{"compound": "Si at the Σ9 symmetric tilt GB in fcc Cu with boundary plane (221) and tilt axis [1-10]", "system": "substitutional (Cu replaced), solute loading 5.21 atoms per nm²", "method": "r2SCAN + Landauer transport", "remark": "this method missed its lab check on pure metals' clean boundaries; may not be converged", "solute-induced increase in specific grain boundary resistance [fΩ m²]": 0.118, "areal resistance [fΩ m²]": 0.367, "electron reflection coefficient R (mean) [%]": 29.5, "G/A (Landauer) [×10¹⁵ S/m²]": 0.8030}